Simulation summary

compound, system, theory, remark, Y 3d5/2 relative binding energy (substrate line set to zero) [eV]
"fluorinated bixbyite Y2O3(111), with 3.1 bridging F per nm²", "surface Y atom (bonded to 5 O, and to Cl of the adsorbate; 1.4 Å below the adsorbate-free surface's top heavy atom) beside reacted MoO2Cl2 (split into ClMoO2 (on O and Y) and Cl (on Y)), coverage 0.52 per nm²", PBEsol ΔSCF on r²SCAN+rVV10 geometries, "its lab check passed, but had no case like this; other products may be lower; less sure for a transition metal in a compound", 0.44